First-principles data

polar orthorhombic (Pca21) HfO2 with Y on 6.25% of the cation sites and F on 3.12% of the anion sites, stress-free, one quasi-random Hf30Y2O62F2 cell, uniform polarization reversal with oxygen crossing the cation planes, through Pbcm by HSE06 on r2SCAN+rVV10 geometries (remark: not checked against measurements) => transition-state energy for polarization switching, relative to the initial polar state 189.5 meV per formula unit
As substituting for Si at the Σ5 (210)[001] symmetric tilt grain boundary in diamond-cubic Si, defect charge 0, 1 atom per 0.99 nm² of GB plane by DD-PBE0 (remark: not checked against measurements; a carrier is delocalized, so it depends on the cell's size; its electronic state is unsure) => E<sub>seg</sub> at the most favorable segregation site, relative to a substitutional site in bulk Si (negative if bound) -0.10 eV
*SiIOCH<sub>3</sub> → *SiOCH<sub>3</sub> + *I on NbSi<sub>2</sub>(10-12) (Si-terminated) by r2SCAN+rVV10//rev-vdW-DF2 (remark: not checked against measurements; the surface itself rearranges) => Δ<sub>r</sub>E for separately adsorbed species -0.98 eV
IGZO (InGaZnO<sub>4</sub>) [#10], N<sub>O</sub>-V<sub>O</sub> pair, ordered cations, at the O sites with nearest neighbours 2 Ga + 2 Zn (d<sub>avg</sub> = 1.99 Å) and 2 Ga + 2 Zn (d<sub>avg</sub> = 2.03 Å), spin moment 1 μB in the 0 charge state and 0 μB in the -1 charge state by HISS (remark: one charge is never the lowest (negative U); from an extrapolated curve; such barriers missed their lab check, and real ones can be far lower) => classical hole capture barrier at charge -1 from the configuration coordinate diagram 1.16 eV
cyclo[CH(SiCl)CHCHCHCH] adsorbed on Ni/Si-terminated NiSi(111) by optB88-vdW//rev-vdW-DF2 (remark: the same calculation in rev-vdW-DF2 missed its lab check) => formation energy relative to HCl(g), SiH<sub>4</sub>(g), CH<sub>4</sub>(g) and H<sub>2</sub>(g) 3.33 eV
the reaction CH3CH2CH2C* → CH3CH2CHC* + H* on Ni(111) by RPBE//rev-vdW-DF2 (remark: not checked against measurements) => Δ<sub>r</sub>E for separately adsorbed species 0.25 eV
P at the Rh/β-Si<sub>3</sub>N<sub>4</sub> coincidence phase boundary, (111) plane of Rh against (0001) plane of β-Si<sub>3</sub>N<sub>4</sub>, preferred site, area per solute 1.56 nm², surface cell ratio 25:3, relative rotation 30°, residual Si<sub>3</sub>N<sub>4</sub> strain 2% / 2% by r²SCAN (remark: an idealized interface, with no sites tried inside the Si3N4) => distance from the P solute to the nearest Rh atom 2.35 Å, net Bader charge of the P solute 0.10 e, Voronoi volume of the P solute 13.6 Å^3
interstitial H in amorphous In-Ga-Zn oxide (In:Ga:Zn = 3:1:2), 168-atom sample no. 4 by r²SCAN (remark: a learned potential made the glass; not checked against measurements; the RPA puts such levels lower in energy) => charge transition level ε(+1/-1) below the CBM using the lowest-energy site of each charge state (-1 state restricted to the hydride) -1.30 eV
isolated neutral Ca–Y atom pair, lowest state found, impact parameter b = 0, vs. E<sub>cm</sub> by scalar-relativistic LDA (remark: not checked against measurements) => apsis of the collision at 1 eV 2.173 Å, apsis of the collision at 3 eV 1.943 Å, apsis of the collision at 10 eV 1.656 Å, apsis of the collision at 30 eV 1.379 Å, apsis of the collision at 100 eV 1.070 Å, apsis of the collision at 300 eV 0.813 Å
sphalerite-structure AlN:(Ca,Ti) with 8.33 at.% Ca and 8.33 at.% Ti relative to all cations, 0 GPa, Al<sub>40</sub>Ca<sub>4</sub>Ti<sub>4</sub>N<sub>48</sub> quasirandom supercell, single configuration by r2SCAN+rVV10 => cell volume per cation 22.06 Å^3
dissociation of SiClBrI into SiClBr and I in the gas phase by PBE0-D3(BJ)//ωB97X-D3(BJ) (remark: not checked against measurements) => dissociation energy at 0 K 1.64 eV
gas-phase ion-pair formation e⁻ + GeEt2Cl2 → GeEtCl2⁻ + C2H5⁺ + e⁻ by PBE0-D3(BJ)//ωB97X-D3(BJ) (remark: not checked against measurements) => thermodynamic threshold energy at 0 K 8.53 eV